DFT results

gaseous TaCl4(hfac), name: tetrachloro(hexafluoroacetylacetonato)tantalum | ωB97M-V//ωB97X-D3(BJ) | carbon 2p content of the orbital containing the added electron in the relaxed negative ion: 60 % | oxygen 2p content of the orbital containing the added electron in the relaxed negative ion: 16 % | tantalum 5d content of the orbital containing the added electron in the relaxed negative ion: 10 % | chlorine 3p content of the orbital containing the added electron in the relaxed negative ion: 7 % | rms radius of the added electron's orbital at the anion equilibrium geometry: 2.1 angstrom